DFT results

Compound & Symmetry & Method & Electron effective mass m* [mₑ] \\
\hline
C13H13N & P21 & r2SCAN+rVV10 & 18.00 \\